| Compound | Symmetry | Case | Functional | Average lattice constant a (per host unit cell) [Å] |
|---|---|---|---|---|
| Mo | Im3̄m, no. 229 | ordered alloy with scandium at a site fraction x = 1/16 on the molybdenum sublattice, neutral Mo15Sc cell of symmetry Pm-3m | RPBE | 3.189 |